beta-Si3N4, As substituting for Si, charge state -3, As relaxed off-center, resembling an interstitial–vacancy pair
functional: DFT-PBEsol
interatomic distance between As and the closest of the nitrogen atoms neighboring it or its unrelaxed position: 1.95 angstrom
longitudinal spring constant between arsenic and its nearest nitrogen atom among the neighbors of its relaxed and initial positions: 11.6 eV/Å²
distance r(As–N) to the 2nd nearest of the N atoms adjacent to As or to its site before relaxation: 1.97 angstrom
As–N bond-stretching force constant k (2nd closest N among the neighbours of As and of its original site): 7.4 eV/Å²
interatomic distance between As and the closest of the silicon atoms neighboring it or its unrelaxed position: 2.46 angstrom
longitudinal spring constant between arsenic and its nearest silicon atom among the neighbors of its relaxed and initial positions: 3.2 eV/Å²